Si substituting for Al (next to 1 Cl) in Al2Te2ClI in Cm (1 in 12) was studied in LDA (remark: doubtful: it includes the strain energy of another functional's geometry), where its energy of substitution equals 2.00 eV. A substitutional phosphorus impurity at the oxygen site (site 1 of 3) in monoclinic NaH3N2C2O3 in P2_1/m (on 1 of 12 sublattice sites) was studied in r2SCAN, where its energy of substitution equals 3.75 eV.